HSE06 on r2SCAN geometries predicts that a metal with a share of the trapped electrons at an O vacancy holding one H (charge -1; with two electrons trapped on metals) in amorphous gallium-zinc oxide (2:1 Ga:Zn) (remark: such values missed their lab check; a learned potential made the glass; some sites may ionize in a larger cell; some sites include a lasting rearrangement of the glass) has a mean absolute ⁶⁷Zn NQCC (C_Q) across 11 sites where that atom is Zn of 25.8 MHz, an unsigned ⁶⁷Zn QCC (C_Q), min. over 11 Zn sites of 13.5 MHz, a largest absolute ⁶⁷Zn quadrupole coupling constant C_Q among 11 sites occupied by Zn of 45.3 MHz, a 1σ width of the distribution of zinc-67 quadrupolar coupling (C_Q) magnitudes over 11 Zn sites of 10.9 MHz, an absolute ⁷¹Ga C_Q (mean of 40 sites where that metal is Ga) of 25.8 MHz and a minimum magnitude of C_Q(⁷¹Ga) over 40 such Ga sites of 12.2 MHz.
r2SCAN gives the metal atom (of those within 4 Å) whose 1s level changes most at interstitial H (charge +1) in amorphous indium gallium zinc oxide with an atomic ratio of In:Ga:Zn = 4:1:1 (remark: such values missed their lab check; a learned potential made the glass; some sites include a lasting rearrangement of the glass) a mean absolute ⁶⁷Zn NQCC (C_Q) across 4 sites where that atom is Zn of 23.4 MHz, an unsigned ⁶⁷Zn QCC (C_Q), min. over 4 Zn sites of 14.6 MHz, a largest absolute ⁶⁷Zn quadrupole coupling constant C_Q among 4 sites occupied by Zn of 28.6 MHz and a 1σ width of the distribution of zinc-67 quadrupolar coupling (C_Q) magnitudes over 4 Zn sites of 6.2 MHz.
LAK on r2SCAN geometries gives a metal with a share of the trapped electrons at an O vacancy holding one H (charge -1; with two electrons trapped on metals) in amorphous gallium-zinc oxide (1:5 Ga:Zn) (remark: such values missed their lab check; a learned potential made the glass; some sites may ionize in a larger cell; some sites aren't minima in HSE06; most sites are probably less stable than at charge +1) a mean absolute ⁶⁷Zn NQCC (C_Q) across 31 sites where that atom is Zn of 23.8 MHz, an unsigned ⁶⁷Zn QCC (C_Q), min. over 31 Zn sites of 9.8 MHz, a largest absolute ⁶⁷Zn quadrupole coupling constant C_Q among 31 sites occupied by Zn of 51.1 MHz, a 1σ width of the distribution of zinc-67 quadrupolar coupling (C_Q) magnitudes over 31 Zn sites of 11.0 MHz, a size of the quadrupole coupling C_Q of ⁶⁷Zn, mean over the 3 sites where it's bonded to 2 O of 42.9 MHz and a ⁶⁷Zn quadrupole coupling constant magnitude C_Q averaged over the 6 sites where the ⁶⁷Zn bonds to 2 O and 1 H of 27.9 MHz.
LAK on r2SCAN geometries gives a metal with a share of the trapped electrons at an O vacancy holding one H (charge -1; with two electrons trapped on metals) in amorphous InGaZnO4 (remark: such values missed their lab check; a learned potential made the glass; some sites may ionize in a larger cell; some sites include a lasting rearrangement of the glass; most sites are probably less stable than at charge +1) a mean absolute ⁶⁷Zn NQCC (C_Q) across 27 sites where that atom is Zn of 22.1 MHz, an unsigned ⁶⁷Zn QCC (C_Q), min. over 27 Zn sites of 9.7 MHz, a largest absolute ⁶⁷Zn quadrupole coupling constant C_Q among 27 sites occupied by Zn of 49.1 MHz, a 1σ width of the distribution of zinc-67 quadrupolar coupling (C_Q) magnitudes over 27 Zn sites of 10.1 MHz, a ⁶⁷Zn quadrupole coupling constant magnitude C_Q averaged over the 5 sites where the ⁶⁷Zn bonds to 2 O and 1 H of 28.5 MHz and a size of the quadrupole coupling C_Q of ⁶⁷Zn, mean over the 15 sites where it's bonded to 3 O of 19.6 MHz.
LAK on r2SCAN geometries gives the nearest metal to an H on metal at an O vacancy holding one H (charge +1) in amorphous indium gallium zinc oxide with an atomic ratio of In:Ga:Zn = 1:1:2 (remark: such values missed their lab check; a learned potential made the glass; some sites include a lasting rearrangement of the glass) a mean absolute ⁶⁷Zn NQCC (C_Q) across 12 sites where that atom is Zn of 23.3 MHz, an unsigned ⁶⁷Zn QCC (C_Q), min. over 12 Zn sites of 13.0 MHz, a largest absolute ⁶⁷Zn quadrupole coupling constant C_Q among 12 sites occupied by Zn of 40.2 MHz, a 1σ width of the distribution of zinc-67 quadrupolar coupling (C_Q) magnitudes over 12 Zn sites of 7.2 MHz, an absolute ⁷¹Ga C_Q (mean of 9 sites where that metal is Ga) of 12.6 MHz and a minimum magnitude of C_Q(⁷¹Ga) over 9 such Ga sites of 6.3 MHz.
HSE06 on r2SCAN geometries predicts that the metal atom (of those within 4 Å) whose 1s level changes most at an O vacancy (charge +2) in amorphous indium gallium zinc oxide with an atomic ratio of In:Ga:Zn = 1:1:4 (remark: such values missed their lab check; a learned potential made the glass; some sites include a lasting rearrangement of the glass) has a mean absolute ⁶⁷Zn NQCC (C_Q) across 17 sites where that atom is Zn of 47.0 MHz, an unsigned ⁶⁷Zn QCC (C_Q), min. over 17 Zn sites of 19.3 MHz, a largest absolute ⁶⁷Zn quadrupole coupling constant C_Q among 17 sites occupied by Zn of 56.1 MHz, a 1σ width of the distribution of zinc-67 quadrupolar coupling (C_Q) magnitudes over 17 Zn sites of 10.6 MHz and a size of the quadrupole coupling C_Q of ⁶⁷Zn, mean over the 13 sites where it's bonded to 3 O of 51.4 MHz.
r2SCAN predicts that the metal atom (of those within 4 Å) whose 1s level changes most at an O vacancy (charge +2) in amorphous indium gallium zinc oxide with an atomic ratio of In:Ga:Zn = 2:3:1 (remark: such values missed their lab check; a learned potential made the glass; some sites include a lasting rearrangement of the glass) has a mean absolute ⁶⁷Zn NQCC (C_Q) across 4 sites where that atom is Zn of 22.8 MHz, an unsigned ⁶⁷Zn QCC (C_Q), min. over 4 Zn sites of 17.3 MHz, a largest absolute ⁶⁷Zn quadrupole coupling constant C_Q among 4 sites occupied by Zn of 26.7 MHz, a 1σ width of the distribution of zinc-67 quadrupolar coupling (C_Q) magnitudes over 4 Zn sites of 4.1 MHz, an absolute ⁷¹Ga C_Q (mean of 18 sites where that metal is Ga) of 24.2 MHz and a minimum magnitude of C_Q(⁷¹Ga) over 18 such Ga sites of 6.1 MHz.
LAK on r2SCAN geometries gives the metal atom (of those within 4 Å) whose 1s level changes most at interstitial H (charge +1) in amorphous indium-zinc oxide (1:2 In:Zn) (remark: such values missed their lab check; a learned potential made the glass; some sites aren't minima in HSE06; some sites include a lasting rearrangement of the glass) a mean absolute ⁶⁷Zn NQCC (C_Q) across 21 sites where that atom is Zn of 23.6 MHz, an unsigned ⁶⁷Zn QCC (C_Q), min. over 21 Zn sites of 8.7 MHz, a largest absolute ⁶⁷Zn quadrupole coupling constant C_Q among 21 sites occupied by Zn of 52.6 MHz, a 1σ width of the distribution of zinc-67 quadrupolar coupling (C_Q) magnitudes over 21 Zn sites of 10.0 MHz, a size of the quadrupole coupling C_Q of ⁶⁷Zn, mean over the 17 sites where it's bonded to 4 O of 22.2 MHz and a size of the quadrupole coupling C_Q of ⁶⁷Zn, mean over the 3 sites where it's bonded to 5 O of 22.3 MHz.